Calculated properties

Compound	Case	Method	Remark	Result
clean Si(001)-2x1, one subsurface Ga just under the site	reaction PH3(g) → PH2* + H* (dissociative adsorption) at the two atoms of one dimer (bare Si and bare Si), 2.36 nm² surface cell	transition-state theory on r2SCAN+rVV10	this method missed its lab check on barriers	base-10 logarithm of the per-site rate (s⁻¹, per free site) of barrier crossing from the gas at 1 Torr and 800 °C 4.7; base-10 logarithm of the per-site rate (s⁻¹, per free site) of barrier crossing from the gas at 1 Torr and 1000 °C 4.4
Ge(100)-(2×1):F with one F per dimer atom	etch step (*Ge)2(*GeF)GeF + HF(g) → (*Ge)2GeF2 + *GeHF (HF breaking the Ge-Ge dimer bond), 1.28 nm² surface cell	transition-state theory on HSE06-D3(BJ)//r2SCAN+rVV10 with a ωB97M-V cluster correction	r2SCAN+rVV10 missed its lab check on barriers	log10 reaction rate (s⁻¹ per free site, from gas, 1 Torr, 25 °C) -12.7; log10 reaction rate (s⁻¹ per free site, from gas, 1 Torr, 250 °C) -5.9; log10 reaction rate (s⁻¹ per free site, from gas, 1 Torr, 600 °C) -2.1; decadic logarithm of the barrier-crossing rate constant in s⁻¹ from the adsorbed state at 25 °C -9.1; decadic logarithm of the barrier-crossing rate constant in s⁻¹ from the adsorbed state at 250 °C 0.4; decadic logarithm of the barrier-crossing rate constant in s⁻¹ from the adsorbed state at 600 °C 5.4
c(4×4)α reconstruction of clean GaAs(001)	reaction Zn(CH3)2(g) → ZnCH3* + CH3* (dissociative adsorption; ZnCH3 goes to the Ga atom and CH3 to the As atom) at the two atoms of one dimer (bare Ga and bare As), the block's central dimer, A_cell = 1.28 nm²	transition-state theory on rev-vdW-DF2//r2SCAN+rVV10	r2SCAN+rVV10 missed its lab check on barriers; a barrierless path may exist; a lower path may exist	base-10 logarithm of the per-site rate (s⁻¹, per free site) of barrier crossing from the gas at 1 Torr and 400 °C -0.7; base-10 logarithm of the per-site rate (s⁻¹, per free site) of barrier crossing from the gas at 1 Torr and 550 °C -0.1; base-10 logarithm of the per-site rate (s⁻¹, per free site) of barrier crossing from the gas at 1 Torr and 700 °C 0.3; log k (base 10, s⁻¹) referenced to the adsorbed state, T = 400 °C 7.7; log k (base 10, s⁻¹) referenced to the adsorbed state, T = 550 °C 8.5; log k (base 10, s⁻¹) referenced to the adsorbed state, T = 700 °C 9.0
hydroxylated bixbyite In2O3(111) with 3.4 bridging OH/nm²	reaction O-H* + ZnMe2 → O-ZnMe* + CH4 (first ligand exchange), 1.78 nm² surface cell	transition-state theory on rev-vdW-DF2//r2SCAN+rVV10	r2SCAN+rVV10 missed its lab check on barriers	base-10 logarithm of the per-site rate (s⁻¹, per free site) of barrier crossing from the gas at 1 Torr and 100 °C 2.4; base-10 logarithm of the per-site rate (s⁻¹, per free site) of barrier crossing from the gas at 1 Torr and 200 °C 2.3; base-10 logarithm of the per-site rate (s⁻¹, per free site) of barrier crossing from the gas at 1 Torr and 300 °C 2.2; base-10 logarithm of the per-site rate (s⁻¹, per free site) of barrier crossing from the gas at 1 Torr and 400 °C 2.2; log10 of the rate constant in s⁻¹ from an intermediate at 100 °C 4.0; log10 of the rate constant in s⁻¹ from an intermediate at 200 °C 6.0